Q: What does r2SCAN give for tantalum vanadium boride (Ta4VB6) [#10]?
A: The unit cell dimension a is 3.112 angstrom, the b is 3.256 angstrom, the lattice parameter c is 11.36 angstrom, the calculated density is 12.23 g/cm^3, the nearest-neighbor distance averaged over all atoms is 2.056 angstrom and the avg. distance from V to its 12 NNs is 2.410 angstrom.

Task: estimate the mTASK result for barium magnesium lead germanide (Ba4Mg4Pb3Ge) [#107].
Answer: average DOS within approximately ±0.4 eV of the Fermi level 0.040 states/eV per atom

Task: estimate the LDA result for a neutral Co-on-Se antisite in shandite Co3Sn2Se2 [R-3m] (28-atom cell) (remark: doubtful).
Answer: total magnetic moment per cell 6.067 μB

Task: estimate the r2SCAN+SOC result for Lu substituting for Sc (site 3 of 3) in Sc5AsTe5 [C2/m] (1 in 20).
Answer: average DOS within approximately ±0.4 eV of the Fermi level 0.389 states/eV per atom

Q: What does r2SCAN give for CdInPSe(11-20) [#160] (6.3 Å thick layer)?
A: The electron affinity χ is 4.11 eV.

Task: estimate the HISS result for U2Ir2In intermetallic [#127].
Answer: calculated bandgap energy 0.00 eV

Q: What does PET-OMat-S (machine-learned potential) give for Li2BaSiSTeSe2 [#8]?
A: The cell volume per atom is 26.7 A^3/atom.

Q: What does HSE06 give for the (10-10) surface of La3MnGa3Ge2 [P-62m] (12.4 Å film) (remark: not the ground state)?
A: The magnetic moment is 0.42 Bohr magnetons per atom.

Q: What does DD-r2SCANH give for LaGaOSe2 [#29]?
A: The calculated largest spacing between adjacent energy levels near the Fermi level is 2.990 eV and the calculated ε(lowest unoccupied) − ε(highest occupied) is 2.990 eV.

Q: What does LDA give for AlGaTeSe4 [I-4]?
A: The cell volume per atom is 24.1 A^3/atom.

Task: estimate the r2SCAN result for V_{Pt}^0 in TiCo2Pt intermetallic [#123] (32-atom supercell, elemental reference states) (remark: doubtful: the cells may be in different spin or electronic states, so their differences needn't come from the stated change).
Answer: ΔE_f 0.90 eV

Task: estimate the PBEsol result for the (11-20) surface of PdNiCuIn2 [P3m1] (6.4 Å film).
Answer: average DOS within approximately ±0.2 eV of the Fermi level 0.575 states/eV per atom

Task: estimate the SevenNet-l3i5 (machine-learned potential) result for the (100) surface of HfTiS4 [P21] (17.4 Å film).
Answer: surface energy σ 0.39 J/m2

Q: What does r2SCAN give for V_{Au}^0 (5-fold site) in Y2Au3AgGa4 intermetallic [#115] (30-atom supercell, elemental reference states)?
A: The ΔE_f is 1.36 eV.

Task: estimate the HISS result for vanadium replacing W in niobium tungsten carbide (Nb4W2C5) [#5] (25% V-doped).
Answer: average DOS within approximately ±0.4 eV of the Fermi level 0.300 states/eV per atom

Q: What does DD-PBE0 give for a neutral Cd vacancy in KCd2F5 [Immm] (32-atom cell)?
A: The total magnetic moment per cell is 2 μB.

Q: What does r2SCAN give for Rh5PtNi2 intermetallic [#139]?
A: The unit cell dimension a is 5.310 angstrom and the lattice parameter c is 7.559 angstrom.

Task: estimate the PBEsol result for the (1 1 0) facet of TiIrZn2 intermetallic [#216] (6.5 Å thick layer) (remark: doubtful: the cell's symmetry or starting geometry may have kept it from a lower structure).
Answer: surface energy σ 1.77 J/m2

Q: What does HSE06 give for a neutral C vacancy in Ti3CAsN [P-3m1] (48-atom cell, from the pure elements) (remark: doubtful: it includes the strain energy of another functional's geometry)?
A: The ΔE_f is 2.58 eV.

Task: estimate the r2SCAN+rVV10+SOC result for Mg_{Ca} in calcium tin oxide (Ca2SnO4) [#55] (sublattice concentration 1/8) (remark: doubtful: it includes the strain energy of another functional's geometry).
Answer: ΔE_sub 1.39 eV

Q: What does r2SCAN give for titanium tantalum gallium nitride (Ti3TaGa2N2) [#156]?
A: The unit cell dimension a is 3.000 angstrom and the lattice parameter c is 13.44 angstrom.

Task: estimate the HSE06 result for Cr substituting for W (4-fold site) in La2W3O12 [C2/c] (1 in 6).
Answer: calculated largest spacing between adjacent energy levels near the Fermi level 4.359 eV and calculated ε(lowest unoccupied) − ε(highest occupied) 4.359 eV

Task: estimate the TASK result for a 2D form of AlB3N2P2 [#8] (N = 2 layers) (remark: doubtful).
Answer: IP 5.26 eV

Task: estimate the HSE06 result for Gd2Si2O7 [#14].
Answer: calculated largest spacing between adjacent energy levels near the Fermi level 6.447 eV, calculated ε(lowest unoccupied) − ε(highest occupied) 6.447 eV and highest spin moment of any atom 6.928 μB